Simulation summary

Calculations on aqueous Si–N hydrolysis of the Si(NH₂)₃-NHSi(OH)₃ cluster model of SiN_x with water as the attacking species (competing associative path, not the lowest found, 3 extra explicit waters, pure water) with ωB97M-V/SMD//B3LYP-D4 (remark: this method missed its lab check; ωB97M-V's Si-N barriers are far below those from measured etch rates) yield a Gibbs energy of activation at 25 °C taken as the largest increase from the reactants or any preceding minimum of 65.6 kJ/mol.
With ωB97M-V/C-PCM//B3LYP-D4, we obtain for aqueous Si–O hydrolysis (cluster: Si(OSiH₃)₃-OH, model for: SiO₂, reagent: H2O, assisting species: H₃PO₄) (associative attack at 1 molar etchant, with 3 more water molecules included explicitly) (remark: this method missed its lab check) a Gibbs energy of activation at 25 °C taken as the largest increase from the reactants or any preceding minimum of 80.2 kJ/mol and a log₁₀(k_TST/s⁻¹) per bond (25 °C, [etchant] = 1 M) of -1.3.